First-principles data

1. 4H-SiC in P63mc, hexagonal, B–Sc defect pair (B_Si–Sc_Si), 4H polytype, charge -1, spin 1/2, on the hexagonal site of Si and the quasi-cubic site of Si, about Cs symmetry, nucleus: C with 1 B at 1.69 Å, 2 Si at 1.88 Å and 1 Sc at 2.15 Å, with the most spin: r²SCAN on HSE06 geometries spin density integrated over the atom's Voronoi cell 0.588 electrons
2. HfO2 in Pca21, Sc on Hf's site next to interstitial H, charge -1, spin 1/2, about C1 symmetry, nucleus: Hf with 7 O at 2.05 to 2.30 Å and 1 H at 2.32 Å, 2.32 Å from the atom with the most spin: HSE06 hybrid DFT (remark: this charge is never the stable one; the electron may be partly the host's own) spin density integrated over the atom's Voronoi cell 0.097 electrons, l = 0 projected spin population in the atom's PAW sphere 0.001 electrons, integrated p spin density inside the atomic PAW sphere 0.001 electrons, d-orbital spin population in the atom's PAW sphere 0.095 electrons